First-principles data

- KCuH2 (space group C2/m), +3% uniaxial strain along [001]: HSE06 calculated energy gap 2.3 eV
- ordered Ta₀.₈Nb₀.₂W (space group P4/mmm, No. 123): HSE06 calculated energy gap 0.0 eV